Simulation summary

| Formula | Space group | System | Functional | Remark | Work function [eV] |
|---|---|---|---|---|---|
| SrCuAsF | P4/nmm | (101) surface, 11.0 Å film | MS1 | - | 2.75 |
| Ca2Cu3 | - | (10-10) film, about 11 Å thick | PBEsol | - | 3.17 |
| delta-Al3Ni2 | P-3m1 | (11-20) surface, 4.0 Å thick film | r2SCAN+rVV10 | - | 4.69 |
| ZrCuSi | Pnma | (001) surface, 10.8 Å film | r2SCAN | - | 3.36 |
| Pt3Cu2 | P4/m | (110) surface, 17.2 Å thick film | HISS | - | 4.94 |
| Mg3Au2Ag2 | R-3m | (0001) surface, 20.1 Å thick film | HISS | doubtful | 3.80 |
| ordered InTe0.4Se0.2S0.4 | R-3m | (11-20) surface, 6.2 Å thick film | PBEsol | - | 4.59 |
| SrPd4Si4 | - | thin film exposing the (100) face, roughly 8 angstroms thick, using the ordered phase's crystallographic axes | PBEsol | - | 4.23 |
| LaCo2AsN | Cmcm | (100) surface, 5.6 Å thick film | HSEsol | doubtful: this k-mesh is coarse for a metal | 3.84 |
| MnAu2Sn6 | Immm | (001) surface, 7.1 Å thick film | r2SCAN | - | 4.67 |
| AgCu9 | Pmmm | (110) surface, 6.3 Å thick film | HSE06 | - | 4.57 |
| PtAuAg2 | P-6m2 | (11-20) surface, 7.0 Å thick film | MS-PBEl | - | 4.43 |
| VPdTe4 | - | Fe dopant on a vanadium site in a sheet, 1 in every 6 substituted | HSE06 | doubtful | 4.71 |
| Mg2Pd4Sn3 | - | (001) film, about 9 Å thick ({0001} on the underlying hexagonal axes) | r2SCAN | - | 4.80 |
| B19 VPt | - | (001) surface, 4.7 Å thick film | rev-vdW-DF2 | - | 5.38 |
| MnS2 | - | neutral vacancy on the S sublattice in a sheet, calculated in a cell of 36 atoms | LDA | - | 5.98 |
| Nb8Fe | Fmmm | (001) surface, 13.6 Å thick film | HSEsol | - | 4.83 |
| ZrCuGeAs | P4/nmm | (100) surface, 7.4 Å thick film | HSE06 | - | 4.60 |
| SrCuMnTe3 | P21/m | (001) surface, 9.0 Å film | LDA | - | 5.21 |
| NiCuAl | I4mm | (110) surface, 10.3 Å thick film | r2SCAN | - | 4.88 |
| Cu8Ge | I4/mmm | (100) surface, 7.6 Å film | vdW-DF3-opt1 | - | 4.78 |
| Zr3Ag5 | P4/mmm | (110) surface, 11.8 Å thick film | PBEsol | - | 4.27 |
| γ′-TiCo3 | - | (311) surface, 6.4 Å thick film | r2SCAN+rVV10 | doubtful | 4.20 |
| Zn3Al | P4/mmm | (110) surface, 5.9 Å film | r2SCAN+D3(BJ) | doubtful | 4.46 |